formula  symmetry  system  method  remark  result  lab value
(11-20)-oriented O3 Sc2 surface  R-3c, No. 167  -  DFT (r2SCAN)  -  surface energy 1.67 J/m2  -
Ca3AlSb3  Pnma  -  DFT (r2SCAN)  -  density 4.10 g/cm³; energy above competing phases -15 meV/atom; cohesive energy 3.52 eV/atom  density 4.14 g/cm³ (orthorhombic, calculated from X-ray cell)
Al7 Mn3 Sc3 Si5  P63/mmc, No. 194  -  DFT (r2SCAN)  -  formation energy -0.46 eV/atom  -
(112)-oriented Nb1 Ni1 Si1 surface  Pnma, No. 62  without spin polarization  DFT (r2SCAN)  -  work function 4.59 eV  -
Co1 O3 Sb1  P21, No. 4  -  r2SCAN+U+rVV10  -  formation energy -1.37 eV/atom  -
Hf1 Mo3 O6  P-1, No. 2  -  DFT (r2SCAN)  -  formation energy -2.27 eV/atom  -
As4 Ba1 K1 Li2 Nb2  P-4m2, No. 115  -  DFT (r2SCAN)  the magnetic order is undecided  largest atomic moment 0.72 μB; magnetisation 0.11 T; size of the spin polarisation at Fermi level 18 %; lead of parallel spins over the best other order 2 meV per magnetic atom  -
Mg2Si2AsP3  C2  (210) surface  DFT (r2SCAN)  -  surface energy 0.88 J/m2  -